DFT results

crystal	case	functional	remark	segregation energy from its most stable form, which pushes one Co off its site into an interstice, in bulk CoSi2 (negative if bound) (most stable site) [eV]
N interstitial at the coincidence-lattice interface between Si-terminated CoSi₂(111) and Ru(0001)	0.86 nm² of interface per solute atom, supercell with 7:13 surface cells, rotation angle 5.2°, in-plane strains in Ru of 2% and 2%	RPBE	not checked against measurements; an idealized interface, with no sites tried inside the Ru; it has slipped into the other material's first layer	-0.64